DFT results

formula, symmetry, system, method, result
AuNi4Hf, "F-43m, No. 216", "lithium atom occupying a nickel lattice site, 1 in 16", HSE03, density of states within about 0.4 eV of the Fermi level 0.450 states/eV per atom
stibioclaudetite (SbAsO3), P21/c, -, MVS, computed widest gap near the Fermi level 4.094 eV; computed gap between filled and empty levels 4.094 eV
AlNi8RhLa2, "Cmmm, No. 65", "neutral vacancy on the nickel sublattice (next to 1 Al, 3 La, 7 Ni and 1 Rh), 36-atom cell, from the pure elements", r2SCAN+rVV10, formation energy 0.95 eV
BaSrGeSe4, P21/m, "Bi substituting for Ge, 1 in 4", r2SCAN+rVV10, net spin moment of the cell 1 μB; largest spin moment on one atom 0.206 μB